WC predicts that In2GaAl2P5 (R3m) (remark: doubtful: it includes the strain energy of another functional's geometry) has an energy of formation of -0.4 eV/atom. DFT (r2SCAN) gives Ba2Mn2Sb2O (P63/mmc, No. 194) (remark: not the ground state) an energy of formation of -1.4 eV/atom.